First-principles data

Compound & Case & Functional & Remark & Result \\
\hline
addition reaction MoO$_{2}$I$_{2}$ + Si$_{2}$H$_{6}$ → Mo(SiH$_{3}$O)$_{2}$I$_{2}$ in the gas phase & - & PBE0-D3(BJ)//ωB97X-D3(BJ) & not checked against measurements & reaction enthalpy at 298 K -171.8 kJ/mol \\
gas-phase reaction Mg(OiPr)2 → MgH(OiPr) + Me2CO & - & CCSD(T)//PBE0-D3(BJ) & not checked against measurements & reaction enthalpy at 298 K 163.3 kJ/mol \\
ligand redistribution PtCl₂(CO)₂(g) + SiH₂Cl₂(g) → PtHCl(CO)₂(g) + SiHCl₃(g) & - & PBE0-D3(BJ)//ωB97X-D3(BJ) & not checked against measurements & reaction enthalpy at 298 K -69.2 kJ/mol \\
gas-phase reaction HfCpCl3 + SiF(OH)(OSiH3)2 → Hf(OSiF(OSiH3)2)CpCl2 + HCl & second reactant: a molecular model of a silanol beside a fluoride; surface modeled: silica & ωB97M-V//ωB97X-D3(BJ) & not checked against measurements & reaction enthalpy at 298 K -10.3 kJ/mol; Gibbs energy of reaction at 100 °C and 1 bar 12.8 kJ/mol; Gibbs energy of reaction at 200 °C and 1 bar 19.8 kJ/mol; Gibbs energy of reaction at 300 °C and 1 bar 26.9 kJ/mol; Gibbs energy of reaction at 400 °C and 1 bar 34.0 kJ/mol \\
homogeneous gas reaction in which PtF$_{6}$ and Si$_{2}$H$_{6}$ swap ligands to yield PtHF$_{5}$ and SiH$_{3}$SiH$_{2}$F & - & PW6B95-D3(BJ)//ωB97X-D3(BJ) & not checked against measurements; a species has a lower, rearranged form; strong spin-orbit coupling is left out & reaction enthalpy at 298 K -217.5 kJ/mol \\
the gas-phase reaction MoO2Br2 + cyclo[OSiH2OSiH2OSiH2] → MoO2(OSiH2OSiH2OSiH2Br)Br & second reactant: a molecular model of a siloxane ring of three Si; surface modeled: silica & PBE0-D3(BJ)//ωB97X-D3(BJ) & not checked against measurements & reaction enthalpy at 298 K -10.7 kJ/mol \\
gas-phase reaction Ta(OEt)5 + H2 → TaH(OEt)4 + EtOH & - & PBE0-D3(BJ) & not checked against measurements & reaction enthalpy at 298 K 114.8 kJ/mol; reaction entropy at 298 K and 1 bar 60 J/(mol K) \\
gas-phase reaction Hf(N(CH3)2)4 + Si(OH)(NH2)3 → Hf(OSi(NH2)3)(N(CH3)2)3 + HN(CH3)2 & second reactant: a molecular model of a silanol on nitride; surface modeled: silicon nitride & ωB97M-V//ωB97X-D3(BJ) & not checked against measurements; the new group bends back onto the metal, which a surface may not allow & reaction enthalpy at 298 K -99.1 kJ/mol; Gibbs energy of reaction at 100 °C and 1 bar -87.7 kJ/mol; Gibbs energy of reaction at 200 °C and 1 bar -84.8 kJ/mol; Gibbs energy of reaction at 300 °C and 1 bar -81.7 kJ/mol; Gibbs energy of reaction at 400 °C and 1 bar -78.6 kJ/mol \\
the gas-phase reaction Rh(EtCp)(cod) → RhH(cod) + cyclo[C(CHCH3)CHCHCHCH] & cod: 1,5-cyclooctadiene & CCSD(T)//PBE0-D3(BJ) & not checked against measurements & reaction enthalpy at 298 K 332.7 kJ/mol \\
the gas-phase insertion AlH(CH3)2 + SiCl2 → Al(SiHCl2)(CH3)2 & - & PBE0-D3(BJ)//ωB97X-D3(BJ) & - & reaction enthalpy at 298 K -160.1 kJ/mol \\
gas-phase oxidative addition Ru(CH3)Cp(CO) + HI → RuH(CH3)CpI(CO) & - & PBE0-D3(BJ)//ωB97X-D3(BJ) & the same calculation in ωB97M-V missed its lab check on transition metals' reaction enthalpies & reaction enthalpy at 298 K -147.3 kJ/mol \\
the gas-phase reaction Nb((CH3)3CN)(N(CH3)2)3 → NbH((CH3)3CN)(N(CH3)2)2 + CH3NCH2 & - & r2SCAN+rVV10//PBE0-D3(BJ) & not checked against measurements & reaction enthalpy at 298 K 187.0 kJ/mol \\
TiCl$_{4}$ + HI → TiCl$_{3}$I + HCl (gas-phase protonolysis) & - & r2SCAN-D4//ωB97X-D3(BJ) & the same calculation in ωB97M-V missed its lab check on transition metals' reaction enthalpies & reaction enthalpy at 298 K 10.8 kJ/mol \\
the gas-phase reaction Al(NEt2)3 + H2O → Al(NEt2)2(OH) + HNEt2 & - & r2SCAN-D4//PBE0-D3(BJ) & not checked against measurements & reaction enthalpy at 298 K -54.4 kJ/mol \\
gas-phase reaction HBr → Br + H & - & ωB97M(2)//PBE0-D3(BJ) & not checked against measurements & reaction enthalpy at 298 K 360.5 kJ/mol \\
gas-phase reaction PtCl2 → PtCl + Cl & - & PBE0-D3(BJ) & not checked against measurements; spin-orbit coupling is treated only roughly & reaction enthalpy at 298 K 350.8 kJ/mol; reaction entropy at 298 K and 1 bar 136 J/(mol K) \\
the gas-phase reaction CH2CHCCH → CH2CCCH + H & - & CCSD(T)//PBE0-D3(BJ) & - & reaction enthalpy at 298 K 423.4 kJ/mol \\
gas-phase reaction BH2(NH2) → BH + NH3 & - & ωB97M-V//PBE0-D3(BJ) & not checked against measurements & reaction enthalpy at 298 K 492.9 kJ/mol; Gibbs energy of reaction at 298 K and 1 bar 452 kJ/mol; Gibbs energy of reaction at 500 K and 1 bar 424 kJ/mol; Gibbs energy of reaction at 700 K and 1 bar 396 kJ/mol \\
gas-phase reaction Te(iPr)2 + H2O → Te(iPr)(OH) + C3H8 & - & CCSD(T)//PBE0-D3(BJ) & not checked against measurements & reaction enthalpy at 298 K 33.5 kJ/mol \\
gas-phase reaction Sn(NHMe)4 → SnH(NHMe)3 + HN=CH2 & - & r2SCAN-D4//PBE0-D3(BJ) & not checked against measurements & reaction enthalpy at 298 K 115.1 kJ/mol \\
the gas-phase reaction TiMe4 + H2O → TiMe3(OH) + CH4 & - & r2SCAN-D4//PBE0-D3(BJ) & not checked against measurements & reaction enthalpy at 298 K -181.2 kJ/mol \\
gas-phase reaction SiCl3CH2CHCH2 → SiCl3CHCHCH2 + H & - & PBE0-D3(BJ) & not checked against measurements & reaction enthalpy at 298 K 341.9 kJ/mol; reaction entropy at 298 K and 1 bar 114 J/(mol K) \\
gas-phase reaction Si(CH3)2(N(CH3)2)2 + C6H5OH → Si(CH3)2(OC6H5)(N(CH3)2) + HN(CH3)2 & second reactant: a molecular model of a phenolic hydroxyl; surface modeled: an oxidised carbon mask, or a resist & ωB97M-V//ωB97X-D3(BJ) & not checked against measurements & reaction enthalpy at 298 K -51.5 kJ/mol; Gibbs energy of reaction at 100 °C and 1 bar -49.4 kJ/mol; Gibbs energy of reaction at 200 °C and 1 bar -48.4 kJ/mol; Gibbs energy of reaction at 300 °C and 1 bar -47.3 kJ/mol; Gibbs energy of reaction at 400 °C and 1 bar -46.0 kJ/mol \\
the gas-phase reaction SiH(CH3)3 → SiH(CH3)2 + CH3 & - & ωB97M-V//PBE0-D3(BJ) & not checked against measurements & reaction enthalpy at 298 K 390.3 kJ/mol \\
the gas-phase oxidative addition CoCp(CO) + CH4 → CoH(CH3)Cp(CO) & - & PBE0-D3(BJ)//ωB97X-D3(BJ) & the same calculation in ωB97M-V missed its lab check on transition metals' reaction enthalpies; a species has a lower, rearranged form; a species is a high-lying singlet, not what would really form & reaction enthalpy at 298 K 65.0 kJ/mol \\
abstraction HfI$_{4}$(g) + CH$_{3}$(g) → HfI$_{3}$(g) + CH$_{3}$I(g) & - & PBE0-D3(BJ)//ωB97X-D3(BJ) & the same calculation in ωB97M-V missed its lab check on transition metals' reaction enthalpies; strong spin-orbit coupling is left out & reaction enthalpy at 298 K 114.9 kJ/mol \\
the gas-phase abstraction Mo(PhEt)2 + H → Mo(cyclo[C(CHCH3)CHCHCHCHCH])(PhEt) + H2 & PhEt: ethylbenzene & ωB97M-V//ωB97X-D3(BJ) & this method missed its lab check on transition metals' reaction enthalpies & reaction enthalpy at 298 K -62.3 kJ/mol; Gibbs energy of reaction at 100 °C and 1 bar -75.1 kJ/mol; Gibbs energy of reaction at 200 °C and 1 bar -78.9 kJ/mol; Gibbs energy of reaction at 300 °C and 1 bar -82.8 kJ/mol; Gibbs energy of reaction at 400 °C and 1 bar -86.8 kJ/mol \\
the gas-phase reaction TeH(vinyl) → TeH2 + C2H2 & - & CCSD(T)//PBE0-D3(BJ) & not checked against measurements & reaction enthalpy at 298 K 133.8 kJ/mol \\
gas-phase reaction CH3C(O)NCH2 → CH2NCO + CH3 & - & ωB97M(2)//PBE0-D3(BJ) & - & reaction enthalpy at 298 K 298.4 kJ/mol \\
homogeneous gas reaction in which BCl$_{3}$ and SiH$_{4}$ swap ligands to yield BHCl$_{2}$ and SiH$_{3}$Cl & - & ωB97M-V//ωB97X-D3(BJ) & not checked against measurements & reaction enthalpy at 298 K -13.2 kJ/mol; Gibbs energy of reaction at 100 °C and 1 bar -22.3 kJ/mol; Gibbs energy of reaction at 200 °C and 1 bar -24.7 kJ/mol; Gibbs energy of reaction at 300 °C and 1 bar -27.0 kJ/mol; Gibbs energy of reaction at 400 °C and 1 bar -29.2 kJ/mol \\
gas-phase oxidative addition Rh(C2H4)(acac) + H2O → RhH(C2H4)(acac)(OH) & acac: acetylacetonate & r2SCAN-D4//ωB97X-D3(BJ) & the same calculation in ωB97M-V missed its lab check on transition metals' reaction enthalpies; a species has a lower, rearranged form & reaction enthalpy at 298 K -61.4 kJ/mol \\
gas-phase reaction Al(N(CH3)2)2(iPr-amd) → Al(CH3CH(CH2)NC(CH3)NCH(CH3)CH3)(N(CH3)2) + HN(CH3)2 & iPr-amd: N,N'-diisopropylacetamidinate & rev-vdW-DF2//PBE0-D3(BJ) & not checked against measurements & reaction enthalpy at 298 K 201.3 kJ/mol \\